DFT results

SevenNet-l3i5 (machine-learned potential) predicts that orthorhombic Ni2Co5Ru3 (Amm2) has a transverse acoustic velocity v_T in polycrystalline form of 2.808 km s⁻¹ and an elastic Debye temperature θ_D of 414.7 K.
MACE-MPA-0 (machine-learned potential) predicts that orthorhombic FeCoPd2AsP (I2_12_12_1) has a transverse acoustic velocity v_T in polycrystalline form of 2.369 km s⁻¹ and an elastic Debye temperature θ_D of 335.4 K.
r2SCAN gives rhombohedral Na2LiRh3S6 (R-3) a transverse acoustic velocity v_T in polycrystalline form of 3.016 km s⁻¹ and an elastic Debye temperature θ_D of 387.1 K.
r2SCAN predicts that monoclinic Sc5SiSe2S2 (C2/m) has a transverse acoustic velocity v_T in polycrystalline form of 3.766 km s⁻¹ and an elastic Debye temperature θ_D of 462.6 K.
PET-OMAD-S (machine-learned potential) predicts that rhombohedral Ir4Bi4Te3S (R3) has a transverse acoustic velocity v_T in polycrystalline form of 2.231 km s⁻¹ and an elastic Debye temperature θ_D of 262.8 K.
MACE-MPA-0 (machine-learned potential) predicts that orthorhombic FeCoB (Ima2) has a transverse acoustic velocity v_T in polycrystalline form of 4.360 km s⁻¹ and an elastic Debye temperature θ_D of 697.5 K.
PET-OMat-S (machine-learned potential) gives cubic Cd4Au4In3Sn (P-43m) a transverse acoustic velocity v_T in polycrystalline form of 0.999 km s⁻¹ and an elastic Debye temperature θ_D of 116.8 K.
PET-OMAD-S (machine-learned potential) gives monoclinic Rh2As2TeSe (P2_1) a transverse acoustic velocity v_T in polycrystalline form of 2.877 km s⁻¹ and an elastic Debye temperature θ_D of 360.7 K.
Stillinger-Weber (force field) gives monoclinic Zn6TeSe5 (C2) a transverse acoustic velocity v_T in polycrystalline form of 2.132 km s⁻¹ and an elastic Debye temperature θ_D of 252.6 K.
MACE-MPA-0 (machine-learned potential) gives orthorhombic La2Cu5PdNi4 (Cmmm) a transverse acoustic velocity v_T in polycrystalline form of 2.325 km s⁻¹ and an elastic Debye temperature θ_D of 310.0 K.
PET-OMat-S (machine-learned potential) predicts that Y4NiPd3Si2 (Cm) has a transverse acoustic velocity v_T in polycrystalline form of 2.162 km s⁻¹ and an elastic Debye temperature θ_D of 268.1 K.
r2SCAN gives Ti4NiPt3Ge4 (P-43m) a transverse acoustic velocity v_T in polycrystalline form of 2.809 km s⁻¹ and an elastic Debye temperature θ_D of 364.5 K.
Stillinger-Weber (force field) gives monoclinic Cd3Zn3S2TeSe3 (Pm) a transverse acoustic velocity v_T in polycrystalline form of 2.463 km s⁻¹ and an elastic Debye temperature θ_D of 279.4 K.
PET-OMAD-S (machine-learned potential) gives monoclinic ZnHg3Ge2Te8 (C2) a transverse acoustic velocity v_T in polycrystalline form of 1.515 km s⁻¹ and an elastic Debye temperature θ_D of 160.0 K.
PBEsol gives Ba3RuFe2O9 (P-3m1) a transverse acoustic velocity v_T in polycrystalline form of 3.556 km s⁻¹ and an elastic Debye temperature θ_D of 512.0 K.
SevenNet-l3i5 (machine-learned potential) predicts that orthorhombic Sr4TiRuO8 (Cmmm) has a transverse acoustic velocity v_T in polycrystalline form of 3.390 km s⁻¹ and an elastic Debye temperature θ_D of 466.6 K.